Relaxed structures from a DFT study of C on N's site next to interstitial H in AlN (P63mc)

They can include metastable forms, forms that only their symmetry keeps from distorting, and reference structures, such as a clean host or a free molecule. Many lattices were held, and may come from another functional. Learned potentials proposed many of the starting structures, and made any amorphous part.

A supercell with the defect (36 Al, 1 C, 1 H and 35 N atoms, charge +4), relaxed in r2SCAN:
73
Lattice="-7.7678 -2.6908 -4.9789 7.7678 2.6908 -4.9789 4.6607 -8.0725 4.9789" pbc="T T T"
N 1.569 -0.909 -8.107
N -1.508 -0.881 -8.048
Al 0.035 -1.789 -7.477
N -1.556 -4.489 -5.578
N 1.536 -4.513 -5.593
N 4.654 -4.458 -5.602
N -3.05 -1.807 -5.556
N 0.007 -1.786 -5.572
N 3.123 -1.785 -5.579
N 4.784 0.858 -5.457
Al 1.572 -6.285 -5.004
Al 4.553 -6.206 -5.039
Al -0.017 -3.623 -4.99
Al 3.1 -3.609 -5.002
Al 4.71 -0.94 -4.956
Al 6.311 1.786 -4.955
Al -3.092 -3.586 -4.949
Al 1.568 -1.192 -4.88
Al -1.537 -0.89 -4.945
Al 6.203 -7.17 -3.276
N -4.662 -6.257 -3.095
N -1.565 -6.259 -3.103
N 1.549 -6.286 -3.122
N 4.624 -6.243 -3.149
N -3.112 -3.556 -3.059
N -0.003 -3.584 -3.104
N 3.088 -3.568 -3.115
N 6.198 -3.581 -3.095
N -1.578 -0.9 -3.063
N 1.553 -0.879 -3.072
N 4.678 -0.917 -3.076
N 7.771 -0.887 -3.086
N 7.677 -6.266 -2.568
Al 7.78 -4.365 -2.606
Al 3.118 -7.169 -2.51
Al -3.115 -7.117 -2.492
Al -0.013 -7.051 -2.492
Al -4.65 -4.463 -2.501
Al -1.555 -4.461 -2.494
Al 1.548 -4.468 -2.515
Al 4.627 -4.453 -2.533
Al -0.033 -1.821 -2.491
Al 3.147 -1.802 -2.486
Al 6.231 -1.793 -2.493
Al 9.326 -1.765 -2.512
Al 4.818 0.816 -2.456
Al -3.075 -1.817 -2.375
H 5.998 -5.757 -1.394
C 7.039 -5.99 -1.244
Al 0.058 -8.946 -0.621
N 3.11 -7.175 -0.603
N -0.005 -7.133 -0.595
N 7.672 -4.608 -0.629
N -1.539 -4.5 -0.607
N 1.558 -4.479 -0.616
N 10.855 -4.506 -0.613
N 4.614 -4.445 -0.608
N 0.03 -1.816 -0.619
N 3.141 -1.777 -0.613
N -1.558 -9.861 -0.43
Al -1.574 -6.261 -0.009
Al 1.537 -6.248 -0.026
Al -0.001 -3.605 -0.008
Al 6.147 -3.551 0.007
Al 3.066 -3.541 -0.01
Al 1.575 -1.011 -0.048
Al 4.372 -6.091 0.114
Al 8.074 -6.321 0.316
N 1.578 -6.258 1.866
N 4.662 -6.271 1.915
N 7.789 -6.292 2.16
Al 3.074 -7.2 2.492
Al 6.144 -7.211 2.516

A supercell with the defect (36 Al, 1 C, 1 H and 35 N atoms, charge +4), relaxed in HSE06:
73
Lattice="-7.7678 -2.6908 -4.9789 7.7678 2.6908 -4.9789 4.6607 -8.0725 4.9789" pbc="T T T"
N 1.57 -0.908 -8.106
N -1.508 -0.882 -8.047
Al 0.035 -1.789 -7.478
N -1.558 -4.489 -5.579
N 1.536 -4.515 -5.594
N 4.655 -4.46 -5.603
N -3.051 -1.806 -5.554
N 0.008 -1.787 -5.572
N 3.123 -1.787 -5.579
N 4.785 0.857 -5.456
Al 1.57 -6.289 -5.006
Al 4.553 -6.208 -5.039
Al -0.018 -3.624 -4.992
Al 3.1 -3.612 -5.004
Al 4.711 -0.942 -4.957
Al 6.311 1.785 -4.955
Al -3.093 -3.586 -4.948
Al 1.569 -1.204 -4.875
Al -1.536 -0.89 -4.945
Al 6.205 -7.168 -3.266
N -4.661 -6.256 -3.096
N -1.564 -6.26 -3.105
N 1.548 -6.287 -3.124
N 4.625 -6.244 -3.148
N -3.113 -3.554 -3.059
N -0.002 -3.584 -3.106
N 3.088 -3.568 -3.116
N 6.198 -3.579 -3.098
N -1.578 -0.899 -3.062
N 1.553 -0.879 -3.072
N 4.677 -0.916 -3.077
N 7.771 -0.887 -3.087
N 7.675 -6.26 -2.556
Al 7.782 -4.361 -2.617
Al 3.117 -7.17 -2.511
Al -3.114 -7.117 -2.493
Al -0.013 -7.052 -2.492
Al -4.65 -4.463 -2.502
Al -1.556 -4.461 -2.496
Al 1.548 -4.468 -2.518
Al 4.628 -4.454 -2.534
Al -0.033 -1.821 -2.491
Al 3.147 -1.802 -2.486
Al 6.231 -1.793 -2.494
Al 9.327 -1.765 -2.514
Al 4.818 0.816 -2.454
Al -3.077 -1.815 -2.373
H 6 -5.754 -1.383
C 7.047 -5.966 -1.237
Al 0.058 -8.946 -0.613
N 3.111 -7.176 -0.603
N -0.006 -7.133 -0.594
N 7.666 -4.614 -0.64
N -1.538 -4.5 -0.609
N 1.558 -4.479 -0.619
N 10.854 -4.507 -0.613
N 4.613 -4.445 -0.609
N 0.031 -1.816 -0.619
N 3.141 -1.776 -0.613
N -1.557 -9.86 -0.428
Al -1.576 -6.261 -0.012
Al 1.538 -6.247 -0.03
Al -0.001 -3.605 -0.009
Al 6.147 -3.552 0.003
Al 3.066 -3.539 -0.012
Al 1.575 -1.01 -0.047
Al 4.367 -6.089 0.116
Al 8.072 -6.329 0.319
N 1.581 -6.256 1.862
N 4.663 -6.272 1.915
N 7.788 -6.293 2.159
Al 3.074 -7.2 2.492
Al 6.144 -7.211 2.517

A supercell with the defect (36 Al, 1 C, 1 H and 35 N atoms, charge +4), relaxed in PBEsol:
73
Lattice="-7.7678 -2.6908 -4.9789 7.7678 2.6908 -4.9789 4.6607 -8.0725 4.9789" pbc="T T T"
N 1.57 -0.914 -8.102
N -1.511 -0.883 -8.047
Al 0.033 -1.791 -7.477
N -1.553 -4.487 -5.579
N 1.533 -4.521 -5.594
N 4.653 -4.456 -5.602
N 0.01 -1.783 -5.573
N 3.123 -1.784 -5.58
N -3.048 -1.809 -5.545
N 4.773 0.856 -5.459
Al 1.56 -6.3 -5.01
Al 4.547 -6.206 -5.038
Al -0.012 -3.618 -4.992
Al 3.092 -3.608 -5.004
Al 4.709 -0.943 -4.959
Al 6.304 1.784 -4.955
Al -3.091 -3.59 -4.947
Al 1.57 -1.155 -4.889
Al -1.533 -0.891 -4.944
Al 6.2 -7.172 -3.268
N -4.66 -6.257 -3.096
N -1.562 -6.261 -3.103
N 1.546 -6.29 -3.123
N 4.622 -6.241 -3.143
N -3.112 -3.557 -3.059
N -0.003 -3.585 -3.106
N 3.085 -3.568 -3.117
N 6.194 -3.578 -3.096
N -1.577 -0.9 -3.062
N 1.553 -0.877 -3.067
N 4.675 -0.915 -3.077
N 7.771 -0.888 -3.087
N 7.678 -6.262 -2.565
Al 7.787 -4.357 -2.637
Al 3.116 -7.171 -2.511
Al -3.114 -7.119 -2.495
Al -0.013 -7.056 -2.484
Al -4.649 -4.466 -2.502
Al -1.554 -4.462 -2.497
Al 1.547 -4.471 -2.521
Al 4.623 -4.451 -2.534
Al -0.031 -1.821 -2.495
Al 3.143 -1.802 -2.489
Al 6.23 -1.791 -2.494
Al 9.328 -1.764 -2.513
Al -3.075 -1.816 -2.377
Al 4.814 0.818 -2.449
H 5.978 -5.731 -1.421
C 7.037 -5.952 -1.26
Al 0.058 -8.946 -0.585
N 3.119 -7.179 -0.604
N -0.002 -7.129 -0.579
N 7.663 -4.628 -0.642
N -1.538 -4.5 -0.61
N 1.56 -4.478 -0.622
N 10.851 -4.511 -0.613
N 4.62 -4.449 -0.609
N 0.026 -1.818 -0.62
N 3.144 -1.78 -0.613
N -1.562 -9.863 -0.417
Al -1.578 -6.259 -0.01
Al 1.553 -6.244 -0.031
Al 0 -3.607 -0.011
Al 6.151 -3.551 0.003
Al 3.07 -3.547 -0.011
Al 1.575 -1.017 -0.046
Al 4.41 -6.112 0.107
Al 8.047 -6.347 0.327
N 1.591 -6.252 1.861
N 4.667 -6.272 1.923
N 7.786 -6.293 2.176
Al 3.08 -7.199 2.49
Al 6.145 -7.212 2.536

A supercell with the defect (36 Al, 1 C, 1 H and 35 N atoms, charge +4), relaxed in RPBE:
73
Lattice="-7.7678 -2.6908 -4.9789 7.7678 2.6908 -4.9789 4.6607 -8.0725 4.9789" pbc="T T T"
N 1.568 -0.912 -8.097
N -1.512 -0.882 -8.046
Al 0.031 -1.79 -7.477
N -1.551 -4.487 -5.579
N 1.533 -4.52 -5.594
N 4.652 -4.454 -5.603
N 0.011 -1.777 -5.574
N 3.122 -1.778 -5.581
N -3.049 -1.808 -5.541
N 4.776 0.855 -5.462
Al 1.561 -6.297 -5.009
Al 4.544 -6.203 -5.038
Al -0.011 -3.614 -4.992
Al 3.091 -3.604 -5.005
Al 4.71 -0.942 -4.958
Al 6.305 1.784 -4.956
Al -3.09 -3.591 -4.948
Al 1.571 -1.144 -4.894
Al -1.532 -0.889 -4.944
Al 6.194 -7.173 -3.271
N -4.662 -6.257 -3.095
N -1.562 -6.262 -3.103
N 1.545 -6.29 -3.122
N 4.618 -6.241 -3.143
N -3.111 -3.558 -3.06
N -0.002 -3.583 -3.106
N 3.084 -3.567 -3.117
N 6.194 -3.578 -3.095
N -1.578 -0.899 -3.063
N 1.553 -0.872 -3.071
N 4.675 -0.915 -3.075
N 7.771 -0.887 -3.087
N 7.679 -6.269 -2.579
Al 7.784 -4.362 -2.627
Al 3.114 -7.171 -2.511
Al -3.114 -7.119 -2.496
Al -0.013 -7.059 -2.483
Al -4.649 -4.465 -2.502
Al -1.554 -4.463 -2.497
Al 1.546 -4.471 -2.521
Al 4.622 -4.451 -2.533
Al -0.03 -1.818 -2.497
Al 3.141 -1.801 -2.491
Al 6.23 -1.791 -2.494
Al 9.326 -1.765 -2.514
Al -3.073 -1.819 -2.38
Al 4.81 0.819 -2.448
H 5.984 -5.752 -1.418
C 7.031 -5.983 -1.257
Al 0.058 -8.947 -0.571
N 3.122 -7.179 -0.605
N -0.002 -7.131 -0.576
N 7.663 -4.625 -0.637
N -1.537 -4.5 -0.609
N 1.559 -4.479 -0.621
N 10.85 -4.51 -0.614
N 4.619 -4.448 -0.609
N 0.027 -1.817 -0.621
N 3.143 -1.779 -0.614
N -1.564 -9.863 -0.418
Al -1.578 -6.26 -0.009
Al 1.552 -6.245 -0.029
Al 0 -3.606 -0.011
Al 6.152 -3.552 0.004
Al 3.069 -3.547 -0.011
Al 1.575 -1.018 -0.045
Al 4.41 -6.111 0.106
Al 8.051 -6.346 0.323
N 1.587 -6.255 1.864
N 4.67 -6.273 1.92
N 7.785 -6.293 2.168
Al 3.08 -7.199 2.489
Al 6.147 -7.209 2.535
